Simulation summary

At the harmonic transition-state theory on r2SCAN+rVV10//rev-vdW-DF2 level, the reaction Ir(MeCp)(cod)* → Ir(cyclo[CCH2CH2CHCHCH2CH2CH])(MeCp)* + H* on Ir(211) precovered with 1.1 (MeCp) per nm² (1.82 nm² cell, cod: 1,5-cyclooctadiene) (remark: the same calculation in rev-vdW-DF2 missed its lab check on clean surfaces' barriers; an adsorbate's ring lies on the surface, and has nearly left its metal; may be too fast, as any rise to the separated fragments isn't counted) shows a 200 °C forward rate constant, log10(k/s⁻¹) of 12.9, a 300 °C forward rate constant, log10(k/s⁻¹) of 12.9 and a 400 °C forward rate constant, log10(k/s⁻¹) of 12.9.

According to harmonic transition-state theory on rev-vdW-DF2, *RuCl4 → *RuCl3 + *Cl on Ru(0001) predosed with oxygen to 9.8 atoms nm⁻² (1.02 nm² cell) (remark: this method missed its lab check on clean surfaces' barriers; may be too fast, as any rise to the separated fragments isn't counted) has a 200 °C forward rate constant, log10(k/s⁻¹) of 8.8, a 300 °C forward rate constant, log10(k/s⁻¹) of 9.6, a 400 °C forward rate constant, log10(k/s⁻¹) of 10.2 and a base-10 logarithm of the reaction probability per incident gas molecule at 300 °C, if not blocked by the layer of 0.0.